Computed values

wurtzite gallium mononitride (#186), Cd-on-Ga substitution neighboring a Fe-on-Ga substitution, most stable configuration of each charge state; DD-r2SCAN (remark: the spin is unsure; not checked against measurements); relaxation volume (charge +1, Fermi level at the valence band top) 8.9 Å³; relaxation volume (charge +1, Fermi level at the conduction band bottom) 14.9 Å³; slope of the formation energy with tensile biaxial strain in the (001) plane (charge +1, Fermi level at the valence band top) -211 meV/%; slope of the formation energy with tensile strain under uniaxial stress along [100] (charge +1, Fermi level at the valence band top, minimum over orientations) -88 meV/%; slope of the formation energy with tensile strain under uniaxial stress along [100] (charge +1, Fermi level at the valence band top, maximum over orientations) -62 meV/%
NH₃* + I* → NH₂* + HI* on Ti₅Si₃(0001) (Si/Ti termination); r2SCAN+rVV10//rev-vdW-DF2 (remark: the same calculation in rev-vdW-DF2 missed its lab check; run without spin, with rev-vdW-DF2's change with spin added; the program warned about an electronic state; the saddle has no imaginary mode on a rigid slab; the barrier may be too low, as DFT didn't follow the whole path; a much lower path may exist); activation barrier from the separately adsorbed reactants 2.64 eV